Sr3TaVO8 (space group R3m) by HSE06 → V/N 15.0 Å³ per atom
cubic LiBeZrAu (space group F-43m) by GGA-PBEsol → V/N 15.0 Å³ per atom
monoclinic In2PSb (space group C2/m) by HISS → V/N 23.8 Å³ per atom
rhombohedral ScInN2 (space group R3m) by PET-MAD-S 1.6+D3(BJ) (machine-learned potential) → V/N 14.9 Å³ per atom